ScRhPt2 in P4/mmm, +1% uniaxial strain along [100] by HSE06 => density of states N(E) averaged over approximately EF ± 0.2 eV 0.605 states/eV per atom, average Fermi velocity 5.585 10⁵ m/s, E(ε) − E(0) 1.088 meV atom⁻¹, axial stress under uniaxial loading (tensile positive) 2.275 GPa
AgAl5 in Pmmm by SCAN => density of states N(E) averaged over approximately EF ± 0.2 eV 0.357 states/eV per atom
HfNiSi2 in Pmn2_1 by PBEsol => density of states N(E) averaged over approximately EF ± 0.2 eV 0.278 states/eV per atom, modulus of rigidity (Hill average) 72.69 GPa, Hill-averaged Young's modulus 191.1 GPa, Poisson's ratio from the Hill-averaged bulk and shear moduli 0.314, longitudinal acoustic velocity (polycrystalline average) 5.513 km s⁻¹, transverse wave speed cT in a polycrystalline solid 2.869 km s⁻¹
Ti2TaNbRu4 in P4/mmm by rev-vdW-DF2 => density of states N(E) averaged over approximately EF ± 0.2 eV 1.026 states/eV per atom